Relaxed structures from a DFT study of a Si vacancy near the interface of HfO2/SiO2 on Si(110)

They can include metastable forms and reference structures, such as a clean host or a free molecule. Learned potentials proposed many of the starting structures, and made any amorphous part.

A periodic cell (H4Hf34O130Si121, charge +2), relaxed in HSE06:
289
Lattice="10.8885 0 0 0 11.549 0 -0.6497 0.8591 35.8661" pbc="T T T"
Si 2.428 5.812 0.18
Si 8.053 5.957 0.314
Si 1.205 7.867 0.335
Si 6.749 7.933 0.286
Si 2.579 9.818 0.255
Si 6.8 3.922 0.396
Si 7.931 10.001 0.353
Si 6.531 0.346 0.545
Si 2.62 2.093 0.494
Si 1.274 0.176 0.603
Si 8.141 2.008 0.559
Si 1.144 3.897 0.559
Si 3.963 5.913 2.096
Si 5.343 7.858 2.204
Si 3.925 9.75 2.239
Si 5.388 4.018 2.315
Si 9.382 5.933 2.3
Si 10.764 7.87 2.311
Si 9.371 9.808 2.287
Si 5.217 0.154 2.428
Si 3.97 2.127 2.405
Si 10.81 0.119 2.508
Si 9.485 2.048 2.456
Si 10.736 4.008 2.468
Si 2.638 5.93 4.126
Si 8.053 5.941 4.229
Si 1.237 7.835 4.23
Si 6.665 7.838 4.174
Si 2.614 9.736 4.221
Si 8.042 9.752 4.229
Si 6.686 0.127 4.264
Si 2.584 2.102 4.295
Si 8.028 2.06 4.287
Si 1.252 4.036 4.322
Si 6.709 4.015 4.259
Si 1.301 0.127 4.363
Si 3.968 5.913 6.1
Si 5.329 7.828 6.104
Si 3.989 9.749 6.142
Si 3.989 2.072 6.168
Si 9.415 2.068 6.205
Si 5.338 3.998 6.166
Si 10.769 4.005 6.232
Si 9.409 5.928 6.151
Si -0.09 7.827 6.175
Si 9.413 9.741 6.165
Si 5.329 11.682 6.173
Si 10.76 11.678 6.222
Si 8.031 5.914 8.045
Si 6.657 7.826 8.029
Si 2.636 2.068 8.089
Si 8.054 2.055 8.132
Si 1.266 3.98 8.141
Si 6.695 3.974 8.091
Si 2.652 5.879 8.074
Si 1.298 7.823 8.086
Si 2.648 9.746 8.092
Si 8.025 9.74 8.076
Si 1.312 11.671 8.089
Si 6.685 11.683 8.091
Si 9.461 5.91 9.892
Si 5.282 7.8 9.938
Si -0.177 11.65 9.945
Si 3.974 2.064 10.016
Si 9.454 2.063 10.044
Si 3.999 5.822 10.034
Si -0.09 7.824 9.978
Si 9.4 9.71 9.993
Si 5.351 11.691 10.029
Si 5.426 3.923 10.073
Si -0.106 4 10.058
Si 3.976 9.769 10.051
Si 1.432 11.671 11.561
Si 8.115 5.875 11.757
Si 6.71 7.736 11.766
Si 2.443 2.176 11.862
Si 6.99 3.844 11.895
Si 1.299 7.767 11.87
Si 7.979 9.742 11.878
Si 6.733 11.749 11.936
Si 2.617 5.851 11.959
Si 2.591 9.728 12.038
Si 8.348 1.891 12.111
Si 1.056 4.04 12.11
Si 3.898 2.311 13.606
Si 5.454 4.042 13.565
Si 5.386 7.912 13.645
Si 5.191 0.403 13.659
Si 4.106 5.928 13.773
Si 9.251 5.86 13.76
Si 0.008 7.539 13.778
Si 9.232 9.104 13.76
Si 4.181 9.867 13.777
Si 10.563 3.986 14.168
Si 9.568 1.82 14.326
O 0.086 0.935 14.601
H 5.813 0.736 14.943
H 8.312 6.122 14.884
O 6.346 8.214 14.926
O 3.294 2.768 15.089
O 5.644 3.912 15.23
O 3.527 5.439 15.251
O 0.729 7.631 15.25
O 8.675 9.059 15.251
O 8.425 1.372 15.404
O 3.993 9.573 15.388
O 0.375 4.387 15.604
O 0.235 10.151 15.587
Si 4.105 4.005 15.85
Si 0.824 11.65 15.815
Si 7.17 9.16 15.931
O 6.926 10.76 15.939
O 2.445 11.461 15.939
Si 0.681 8.793 16.377
Si 7.662 0.513 16.61
Si 3.208 10.172 16.655
O 2.107 9.056 17.051
O 0.469 0.693 17.243
Si -0.038 4.51 17.164
O 4 3.901 17.418
O 9.486 5.367 17.381
O 7.008 8.54 17.363
O 6.573 1.375 17.458
O -0.318 8.484 17.573
O 8.78 11.516 17.615
O 10.549 3.045 17.755
O 1.157 5.231 17.961
O 4.116 10.329 17.981
Si 0.485 1.819 18.386
O 7.054 5.939 18.565
Si 8.637 5.791 18.681
Si 6.485 1.828 19.047
O 1.924 2.23 18.986
O 8.973 7.371 19.101
Si 10.41 8.151 19.14
O 7.252 3.21 19.246
Hf 6.787 7.965 19.217
Hf 3.61 3.728 19.352
Si 1.258 5.663 19.547
O 4.713 8.129 19.528
Si 4.114 9.702 19.527
Hf 9.091 11.183 19.53
O -0.207 1.11 19.694
O 4.973 2.081 19.671
O 0.629 7.149 19.712
O 2.834 5.672 19.842
O 7.259 0.674 19.926
O 7.68 9.652 19.852
O 10.322 9.508 20.006
O 8.936 5.011 20.061
O 2.657 9.908 20.155
O 0.52 4.545 20.421
O 4.974 4.802 20.437
O 5.194 10.37 20.517
Hf 6.94 4.565 20.676
O 6.592 6.748 20.955
Hf 1.565 1.459 21.101
O 2.959 2.963 21.105
Hf 4.373 6.683 21.351
Hf 6.847 10.798 21.549
O 8.951 11.319 21.55
Hf 10.038 4.741 21.909
O 3.127 12.062 21.856
Hf 4.547 2.124 21.995
O 6.348 3.083 22.012
O 3.003 8 21.979
O 0.659 11.232 21.996
O 9.475 7.447 22.07
Hf 9.914 9.447 22.242
Hf 2.42 10.022 22.165
O 8.004 5.071 22.474
O 7.705 9.213 22.523
O 5.63 12.026 22.622
O 9.413 2.952 22.678
O 0.973 2.196 22.824
O 3.382 5.614 22.752
Hf 7.651 7.14 22.803
O 0.489 5.588 22.97
O 0.877 8.803 22.957
O 5.538 7.441 23.056
Hf 10.082 0.925 23.261
Hf 1.738 7.009 23.46
O 3.727 2.932 23.695
Hf 7.53 2.963 23.735
O 3.763 10.023 23.747
O 8.204 1.065 23.904
O 9.702 10.518 23.886
O 5.957 4.718 24.428
Hf 3.992 4.89 24.516
Hf 4.863 8.506 24.622
O 6.268 10.131 24.641
Hf 4.956 11.692 24.582
Hf 1.889 2.317 24.74
O 8.295 6.765 24.733
O 6.004 1.908 24.791
O 3.314 7.113 24.807
O 0.178 1.162 25.009
O 3.123 0.803 25.251
O 2.075 4.301 25.254
O 0.667 6.816 25.356
Hf 8.25 10.531 25.462
O 7.922 3.551 25.632
Hf 7.125 5.464 26.014
O 5.833 7.1 25.988
O 9.694 9.222 26.007
Hf 9.779 7.343 26.113
O 8.881 12.03 26.488
O 3.878 5.425 26.648
O 4.477 9.237 26.598
O 5.251 11.817 26.635
Hf 6.43 2.359 26.741
Hf 1.737 5.685 26.807
O 1.589 2.065 26.881
O 7.346 9.837 27.115
Hf -0.107 12.076 27.059
O 4.402 2.568 27.22
O 8.571 6.145 27.314
Hf 3.239 0.817 27.411
O 6.21 4.291 27.399
O 1.723 10.847 27.376
Hf 4.438 7.343 27.468
O 0.132 4.681 27.576
O 2.428 7.548 27.6
Hf 5.682 10.208 27.922
O -0.139 7.425 27.973
Hf 1.108 9.049 28.274
Hf 4.387 4.195 28.434
O 6.848 1.66 28.51
O -0.423 1.762 28.493
O 2.45 4.567 28.469
O -0.497 10.46 28.507
Hf 1.029 3.059 28.704
O 5.313 8.511 28.946
Hf 9.758 5.688 28.977
O 4.891 6.072 29.038
O 4.275 11.445 29.01
O 2.629 1.847 29.263
O 8.252 4.634 29.738
O 8.07 11.322 29.686
Si 9.528 10.664 29.873
Si 7.323 1.178 29.964
O 0.189 4.357 30.137
O 1.745 8.957 30.076
O 4.67 3.307 30.34
O 9.235 9.213 30.42
Hf 4.104 1.149 30.585
O 9.721 6.764 30.639
Hf 5.352 7.234 30.645
O 8.336 2.209 30.658
O 6.027 0.922 30.887
O -0.436 11.502 30.897
O 7.213 7.587 31.047
Si 8.174 3.761 31.084
Si 8.777 7.915 31.228
O 3.99 8.406 31.402
Si 2.397 8.5 31.499
O 0.436 2.333 31.652
Si 0.054 3.913 31.705
Si 5.196 4.061 31.729
O 4.831 5.605 31.723
O 6.792 3.924 31.894
O 1.797 7.059 31.933
Si -0.191 0.914 32.148
O 9.396 4.103 32.12
O 3.317 11.79 32.142
O 1.117 4.662 32.664
O 1.987 9.534 32.66
O 8.987 8.281 32.795
O 4.455 3.12 32.853
O 9.323 1.116 32.973
Si 2.301 11.038 33.142
O 0.895 11.824 33.145
Si 1.315 6.189 33.187
O -0.139 6.607 33.728
Si 9.598 7.644 34.114
Si 8.991 1.121 34.537
Si 4.392 3.045 34.471
O 2.309 6.378 34.485
O 2.768 10.914 34.712
O 8.457 6.836 34.93
O 8.192 11.303 34.916
O 5.073 1.677 35.036
O 8.183 2.463 34.973
O 2.853 3.037 34.97
O 5.145 4.384 35.013
O -0.628 8.797 35.048
H 5.189 8.76 34.969
O -0.508 1.189 35.322
H -0.464 4.571 35.302

A periodic cell (H4Hf34O130Si121, charge +1, net moment 1 μB), relaxed in HSE06:
289
Lattice="10.8885 0 0 0 11.549 0 -0.6497 0.8591 35.8661" pbc="T T T"
Si 2.419 5.851 0.154
Si 8.026 5.989 0.249
Si 6.722 7.966 0.228
Si 2.558 9.849 0.248
Si 6.773 3.947 0.318
Si 1.193 7.9 0.32
Si 7.915 10.021 0.316
Si 2.597 2.121 0.445
Si 1.246 0.212 0.546
Si 6.517 0.362 0.509
Si 8.118 2.035 0.47
Si 1.129 3.932 0.481
Si 3.947 5.965 2.047
Si 5.322 7.907 2.149
Si 5.364 4.066 2.235
Si 9.348 5.977 2.234
Si 3.903 9.795 2.213
Si 9.348 9.848 2.24
Si 9.464 2.09 2.349
Si 3.952 2.172 2.345
Si 10.732 7.911 2.27
Si 5.195 0.197 2.383
Si 10.785 0.161 2.437
Si 10.706 4.054 2.369
Si 2.609 5.994 4.061
Si 6.641 7.899 4.116
Si 6.662 0.181 4.21
Si 7.997 2.117 4.162
Si 2.557 2.155 4.224
Si 1.231 4.092 4.207
Si 6.681 4.073 4.175
Si 8.024 6 4.164
Si 1.205 7.893 4.183
Si 2.581 9.792 4.179
Si 8.015 9.809 4.175
Si 1.268 0.183 4.287
Si 9.389 2.131 6.048
Si 3.946 5.998 6.025
Si 5.303 7.908 6.044
Si 5.296 0.192 6.112
Si 10.737 0.194 6.139
Si 3.96 2.131 6.102
Si 5.296 4.07 6.07
Si 10.741 4.072 6.089
Si 9.386 6 6.08
Si 10.765 7.908 6.124
Si 3.95 9.818 6.101
Si 9.378 9.813 6.107
Si 7.992 2.125 7.923
Si 1.278 4.07 7.944
Si 1.243 0.199 8.021
Si 6.651 0.193 8.027
Si 2.605 2.122 8.016
Si 6.65 4.061 7.983
Si 2.605 6.002 7.978
Si 7.997 5.996 7.968
Si 1.264 7.937 8.033
Si 6.62 7.9 7.981
Si 8 9.808 8.028
Si 2.63 9.856 8.066
Si 9.438 2.152 9.733
Si -0.121 4.079 9.781
Si 9.437 6.003 9.807
Si 5.279 4.053 9.898
Si -0.109 7.912 9.94
Si 5.236 7.9 9.896
Si 9.393 9.818 9.937
Si -0.164 11.745 9.89
Si 5.38 0.241 10.013
Si 3.939 2.118 9.958
Si 3.895 5.941 9.964
Si 3.947 9.872 10.061
Si 8.268 2.336 11.705
Si 6.803 4.123 11.667
Si 8.086 6.057 11.685
Si 6.689 7.917 11.725
Si 2.418 2.113 11.777
Si 1.012 3.948 11.806
Si 1.163 11.708 11.787
Si 6.833 0.421 11.924
Si 2.523 5.867 11.929
Si 1.261 7.819 11.866
Si 8.006 9.9 11.857
Si 2.524 9.823 12.022
Si 9.932 3.364 13.083
Si 3.853 2.385 13.538
Si 5.406 4.114 13.482
Si 5.229 0.517 13.614
Si 9.295 5.589 13.618
Si 5.373 7.999 13.631
Si 9.167 8.996 13.704
Si 4.184 9.97 13.725
Si 4.06 5.982 13.758
Si -0.052 7.388 13.753
H 8.389 5.719 14.793
H 5.829 0.779 14.931
O 6.356 8.332 14.907
O 0.441 1.136 14.995
Si 10.103 2.229 15.081
O 3.298 2.811 15.056
O 5.654 3.952 15.148
O 0.673 7.607 15.222
O 8.72 9.029 15.243
O 3.539 5.475 15.265
O 4.102 9.737 15.37
O 8.747 1.521 15.7
O 0.416 10.185 15.671
Si 4.132 4.022 15.819
O -0.216 3.519 15.921
Si 7.219 9.246 15.92
O 7.115 10.872 15.897
Si 0.998 11.646 16.091
O 2.587 11.484 16.329
Si 0.788 8.752 16.355
Si 7.841 0.556 16.701
Si 3.34 10.09 16.73
O 2.271 8.89 16.962
O 4.065 3.851 17.398
Si 10.502 4.141 17.385
O 9.233 5.135 17.43
O 6.988 8.66 17.375
O 0.465 0.583 17.516
O 6.714 1.367 17.557
O -0.175 8.497 17.605
O 8.84 11.411 17.744
O 0.877 4.985 17.918
O 4.239 10.159 18.071
O 10.265 2.85 18.319
Si 0.455 1.71 18.645
O 6.973 5.971 18.626
Si 8.551 5.776 18.724
O 8.976 7.361 18.992
Si 6.583 1.784 19.145
O 1.915 2.219 19.089
Si 10.457 8.066 19.128
Hf 6.782 7.98 19.209
Hf 3.665 3.655 19.338
O 7.3 3.195 19.362
Si 1.17 5.459 19.47
O 4.712 8.025 19.625
Si 4.155 9.611 19.624
Hf 9.171 11.065 19.627
O 5.056 2.014 19.745
O 2.753 5.455 19.651
O 0.598 6.973 19.672
O 7.343 0.624 20.033
O -0.096 0.929 19.967
O 7.745 9.581 19.958
O 8.9 5.087 20.139
O 10.382 9.375 20.081
O 2.704 9.888 20.232
O 0.476 4.43 20.486
O 4.97 4.82 20.487
O 5.266 10.237 20.613
Hf 6.936 4.556 20.756
O 6.652 6.763 21.019
O 3.04 2.912 21.148
Hf 1.647 1.419 21.215
Hf 4.48 6.687 21.453
Hf 6.913 10.741 21.635
O 9.019 11.225 21.645
Hf 4.606 2.084 22.047
Hf 10.051 4.742 21.966
O 3.051 7.96 22.033
O 3.2 12.011 21.968
O 6.376 3.066 22.084
O 9.535 7.359 22.144
O 0.736 11.166 22.137
Hf 2.465 9.977 22.249
Hf 9.977 9.377 22.333
O 8.004 5.026 22.554
O 7.786 9.163 22.641
O 9.457 2.934 22.745
O 5.691 11.979 22.672
O 3.432 5.578 22.8
O 1.02 2.162 22.905
Hf 7.702 7.101 22.859
O 0.545 5.523 23.026
O 0.929 8.733 23.035
O 5.582 7.404 23.125
Hf 10.128 0.881 23.309
Hf 1.791 6.943 23.507
O 3.765 2.897 23.755
Hf 7.585 2.931 23.782
O 3.801 9.98 23.827
O 8.243 1.02 23.933
O 9.771 10.479 23.969
O 5.99 4.687 24.494
Hf 4.028 4.845 24.564
Hf 4.986 11.661 24.625
Hf 4.904 8.476 24.697
O 6.303 10.102 24.689
O 6.046 1.869 24.831
Hf 1.928 2.291 24.8
O 8.337 6.705 24.789
O 3.361 7.079 24.862
O 0.207 1.145 25.066
O 3.154 0.768 25.3
O 2.112 4.276 25.308
O 0.71 6.776 25.399
Hf 8.286 10.493 25.502
O 7.959 3.512 25.684
Hf 7.159 5.427 26.069
O 5.88 7.075 26.051
O 9.704 9.16 26.056
Hf 9.817 7.288 26.158
O 8.909 12 26.523
O 3.917 5.4 26.695
O 4.514 9.213 26.652
O 5.277 11.784 26.676
Hf 6.46 2.322 26.778
O 1.625 2.041 26.932
Hf 1.771 5.66 26.856
Hf -0.078 12.062 27.094
O 4.429 2.544 27.239
O 7.377 9.818 27.164
O 8.603 6.111 27.366
O 1.758 10.826 27.407
Hf 3.272 0.788 27.457
O 6.252 4.25 27.453
Hf 4.474 7.318 27.519
O 0.164 4.651 27.611
O 2.465 7.528 27.638
O -0.093 7.383 28.013
Hf 5.72 10.191 27.978
Hf 1.138 9.028 28.291
O 6.852 1.596 28.542
O -0.4 1.747 28.527
Hf 4.418 4.17 28.456
O 2.478 4.545 28.518
O -0.472 10.442 28.504
Hf 1.06 3.035 28.748
Hf 9.793 5.66 29.022
O 5.346 8.489 28.992
O 4.924 6.045 29.079
O 4.309 11.428 29.057
O 2.662 1.826 29.305
O 8.091 11.29 29.726
O 8.272 4.624 29.776
Si 9.552 10.632 29.87
Si 7.342 1.146 30
O 1.785 8.963 30.087
O 0.209 4.333 30.17
O 4.726 3.285 30.338
O 9.258 9.159 30.354
Hf 4.136 1.137 30.631
O 8.356 2.195 30.659
O 9.754 6.734 30.682
Hf 5.378 7.208 30.686
O 6.059 0.895 30.939
O -0.399 11.457 30.891
Si 8.193 3.738 31.113
O 7.243 7.553 31.062
Si 8.804 7.901 31.227
O 4.016 8.388 31.431
Si 2.422 8.482 31.509
O 0.46 2.305 31.661
Si 0.073 3.885 31.737
Si 5.221 4.033 31.738
O 4.853 5.576 31.751
O 6.814 3.894 31.927
O 1.815 7.031 31.895
Si -0.176 0.88 32.142
O 3.325 11.752 32.149
O 9.415 4.066 32.151
O 1.125 4.655 32.686
O 1.996 9.5 32.676
O 4.441 3.066 32.809
O 9.01 8.344 32.769
O 9.317 1.078 32.922
O 0.9 11.789 33.146
Si 1.316 6.199 33.171
Si 2.308 11.007 33.154
O -0.142 6.641 33.676
Si 9.602 7.681 34.087
Si 4.365 3.033 34.434
Si 8.969 1.132 34.485
O 2.31 6.424 34.455
O 2.781 10.906 34.714
O 8.136 2.472 34.873
O 2.823 3.045 34.909
O 5.122 4.386 34.931
O 8.444 6.869 34.87
H 5.169 8.808 34.906
O 8.184 11.313 34.879
O 5.041 1.67 35
O -0.629 8.83 35.018
H -0.443 4.61 35.196
O -0.525 1.25 35.252

A periodic cell (H4Hf34O130Si121, charge +1, net moment 1 μB), relaxed in HSE06:
289
Lattice="10.8885 0 0 0 11.549 0 -0.6497 0.8591 35.8661" pbc="T T T"
Si 2.433 5.804 0.191
Si 8.059 5.948 0.318
Si 1.21 7.859 0.342
Si 6.754 7.922 0.288
Si 2.583 9.812 0.261
Si 6.805 3.912 0.397
Si 7.939 9.991 0.354
Si 6.536 0.334 0.544
Si 2.628 2.083 0.497
Si 1.275 0.171 0.595
Si 8.145 1.999 0.562
Si 1.151 3.888 0.562
Si 3.968 5.902 2.102
Si 5.347 7.846 2.205
Si 3.93 9.738 2.24
Si 5.393 4.006 2.315
Si 9.386 5.92 2.302
Si 10.767 7.859 2.314
Si 9.374 9.797 2.286
Si 5.223 0.143 2.426
Si 3.974 2.116 2.408
Si 10.814 0.109 2.493
Si 9.485 2.037 2.458
Si 10.741 3.995 2.471
Si 2.639 5.917 4.133
Si 8.055 5.927 4.232
Si 1.24 7.823 4.235
Si 6.666 7.825 4.176
Si 2.617 9.726 4.221
Si 8.043 9.738 4.228
Si 1.298 0.115 4.346
Si 6.688 0.115 4.266
Si 8.032 2.048 4.294
Si 2.588 2.088 4.298
Si 1.256 4.02 4.328
Si 6.709 4.001 4.263
Si 3.969 5.899 6.108
Si 5.33 7.815 6.107
Si 3.987 9.736 6.148
Si 9.42 2.049 6.211
Si 3.984 2.057 6.182
Si 5.337 3.981 6.172
Si 10.772 3.989 6.237
Si 9.413 5.911 6.155
Si -0.09 7.814 6.181
Si 9.415 9.732 6.159
Si 5.329 11.67 6.174
Si 10.773 11.663 6.206
Si 8.032 5.897 8.048
Si 6.664 7.808 8.03
Si 2.627 2.042 8.102
Si 8.06 2.039 8.142
Si 1.266 3.961 8.149
Si 6.694 3.955 8.099
Si 2.648 5.865 8.082
Si 1.3 7.814 8.092
Si 2.645 9.744 8.095
Si 8.027 9.729 8.071
Si 1.284 11.653 8.082
Si 6.683 11.672 8.095
Si 9.467 5.898 9.894
Si 5.276 7.795 9.929
Si 9.471 2.021 10.049
Si 4.005 5.808 10.038
Si -0.092 7.819 9.984
Si 9.417 9.728 9.972
Si -0.116 11.638 9.951
Si 5.334 11.681 10.024
Si 3.935 2.043 10.056
Si 5.41 3.891 10.073
Si -0.11 3.979 10.068
Si 3.966 9.751 10.064
Si 8.104 5.866 11.75
Si 6.709 7.734 11.756
Si 7.978 9.74 11.842
Si 1.205 11.632 11.836
Si 2.393 2.089 11.89
Si 6.989 3.825 11.889
Si 1.323 7.769 11.866
Si 6.727 11.743 11.924
Si 2.616 5.837 11.962
Si 2.565 9.757 12.009
Si 8.355 1.874 12.118
Si 1.077 4.008 12.112
Si 5.173 0.389 13.64
Si 3.875 2.305 13.606
Si 5.452 4.022 13.559
Si 5.385 7.916 13.639
Si 9.252 5.884 13.747
Si 9.245 9.141 13.712
Si 4.149 9.853 13.747
Si 4.119 5.919 13.77
Si 0.008 7.562 13.755
Si 10.558 4.007 14.148
Si 9.543 1.853 14.351
O 0.061 1.029 14.755
H 5.817 0.695 14.92
H 8.32 6.145 14.877
O 6.334 8.226 14.935
O 3.306 2.759 15.114
O 5.659 3.899 15.229
O 0.715 7.651 15.242
O 8.672 9.116 15.206
O 3.549 5.435 15.26
O 8.378 1.407 15.419
O 3.963 9.582 15.372
O 0.383 4.407 15.591
O 0.234 10.177 15.602
Si 4.125 3.998 15.848
Si 7.183 9.171 15.912
Si 0.816 11.668 15.877
O 6.909 10.764 15.984
O 2.44 11.488 15.98
Si 0.676 8.808 16.366
Si 7.635 0.536 16.615
Si 3.201 10.178 16.647
Si -0.017 4.502 17.147
O 2.097 9.064 17.06
O 7.064 8.529 17.348
O 0.486 0.608 17.362
O 4.026 3.904 17.428
O 9.51 5.357 17.401
O 6.541 1.385 17.477
O 10.56 8.494 17.564
O 8.762 11.566 17.633
O -0.308 3.024 17.72
O 1.177 5.21 17.967
O 4.121 10.319 17.975
Si 0.488 1.816 18.413
O 7.07 5.934 18.576
Si 8.655 5.789 18.688
O 1.927 2.241 19.01
Si 6.481 1.833 19.058
O 8.984 7.37 19.113
Si 10.417 8.162 19.127
Hf 6.805 7.971 19.193
O 7.253 3.213 19.259
Hf 3.61 3.738 19.346
Si 1.265 5.67 19.542
O 4.727 8.131 19.527
Si 4.119 9.702 19.517
Hf 9.102 11.202 19.527
O -0.221 1.162 19.744
O 4.972 2.089 19.697
O 0.638 7.159 19.696
O 2.841 5.684 19.847
O 7.685 9.662 19.846
O 7.261 0.684 19.941
O 10.328 9.516 20.003
O 8.945 5.011 20.073
O 2.663 9.905 20.154
O 0.527 4.561 20.429
O 4.979 4.811 20.437
O 5.191 10.375 20.514
Hf 6.945 4.576 20.676
O 6.599 6.758 20.955
Hf 1.571 1.481 21.111
O 2.965 2.98 21.119
Hf 4.381 6.69 21.337
Hf 6.849 10.8 21.537
O 8.955 11.321 21.553
Hf 10.043 4.747 21.913
O 3.133 12.071 21.858
Hf 4.555 2.129 21.987
O 6.352 3.094 22.019
O 3.012 8.006 21.98
O 0.667 11.243 22.001
O 9.483 7.451 22.072
Hf 9.917 9.451 22.235
Hf 2.426 10.031 22.157
O 8.009 5.077 22.481
O 7.712 9.218 22.521
O 5.638 12.03 22.62
O 9.417 2.955 22.683
O 0.975 2.209 22.837
O 3.39 5.623 22.752
Hf 7.654 7.148 22.796
O 0.494 5.597 22.976
O 0.883 8.81 22.951
O 5.544 7.448 23.057
Hf 10.087 0.928 23.258
Hf 1.746 7.017 23.454
O 3.731 2.936 23.701
Hf 7.536 2.966 23.734
O 3.769 10.029 23.745
O 8.212 1.068 23.912
O 9.708 10.519 23.885
O 5.958 4.724 24.43
Hf 3.993 4.89 24.51
Hf 4.865 8.511 24.618
O 6.272 10.136 24.641
Hf 4.962 11.696 24.577
Hf 1.895 2.319 24.743
O 8.297 6.772 24.733
O 6.009 1.912 24.79
O 3.316 7.123 24.809
O 0.184 1.159 25.011
O 3.128 0.803 25.253
O 2.076 4.304 25.256
O 0.671 6.821 25.357
Hf 8.256 10.537 25.455
O 7.924 3.557 25.633
Hf 7.127 5.471 26.011
O 5.836 7.105 25.989
O 9.701 9.227 26.006
Hf 9.782 7.348 26.11
O 8.885 12.03 26.49
O 3.879 5.429 26.646
O 4.48 9.242 26.599
O 5.257 11.821 26.634
Hf 6.43 2.366 26.738
Hf 1.738 5.687 26.805
O 1.593 2.066 26.884
O 7.35 9.836 27.108
Hf -0.102 12.076 27.057
O 4.403 2.572 27.218
O 8.574 6.148 27.311
Hf 3.244 0.817 27.412
O 6.211 4.298 27.397
O 1.726 10.849 27.378
Hf 4.44 7.347 27.466
O 0.135 4.681 27.574
O 2.431 7.551 27.599
Hf 5.689 10.21 27.919
O -0.136 7.426 27.971
Hf 1.109 9.049 28.273
Hf 4.39 4.198 28.433
O 6.849 1.671 28.508
O -0.421 1.764 28.489
O 2.452 4.567 28.468
O -0.497 10.457 28.503
Hf 1.032 3.059 28.706
O 5.321 8.512 28.944
Hf 9.761 5.689 28.976
O 4.89 6.075 29.036
O 4.281 11.448 29.009
O 2.631 1.845 29.264
O 8.254 4.636 29.734
O 8.067 11.325 29.671
Si 9.522 10.664 29.866
Si 7.324 1.182 29.959
O 0.19 4.359 30.135
O 1.741 8.95 30.075
O 4.671 3.307 30.337
O 9.217 9.215 30.413
Hf 4.106 1.149 30.589
O 9.722 6.77 30.631
Hf 5.352 7.232 30.646
O 8.339 2.211 30.652
O 6.031 0.924 30.884
O -0.443 11.501 30.888
Si 8.176 3.762 31.081
O 7.213 7.58 31.05
Si 8.776 7.916 31.23
O 3.988 8.404 31.393
Si 2.395 8.492 31.499
O 0.43 2.33 31.638
Si 0.056 3.912 31.704
Si 5.196 4.057 31.731
O 4.831 5.602 31.719
O 6.793 3.924 31.887
O 1.801 7.049 31.931
Si -0.195 0.912 32.142
O 9.397 4.105 32.115
O 3.322 11.778 32.136
O 1.123 4.655 32.659
O 1.984 9.529 32.654
O 4.457 3.111 32.849
O 8.993 8.284 32.792
O 9.319 1.11 32.965
Si 2.302 11.031 33.141
O 0.9 11.821 33.125
Si 1.315 6.183 33.19
O -0.147 6.596 33.706
Si 9.6 7.638 34.114
Si 8.998 1.114 34.536
Si 4.399 3.035 34.473
O 2.305 6.376 34.484
O 2.767 10.907 34.706
O 8.455 6.833 34.921
O 8.203 11.295 34.914
O 5.083 1.666 35.027
O 8.191 2.455 34.973
O 2.86 3.029 34.966
O 5.157 4.376 35.002
H 5.201 8.745 34.966
O -0.614 8.786 35.04
O -0.485 1.185 35.289
H -0.449 4.568 35.297
